Simulation summary

Task: estimate the rev-vdW-DF2 result for adsorbed CH2OH on the rhodium (111) surface already bearing 1.9 methylcyclopentadienyl groups per square nanometer (surface cell area 1.57 nm²).
Answer: shortest bond from adsorbate C to surface Rh 2.06 Å, shortest bond from adsorbate O to surface Rh 2.35 Å, C-H bond length within the adsorbate 1.10 Å, C-O bond length within the adsorbate 1.46 Å and O-H bond length within the adsorbate 0.99 Å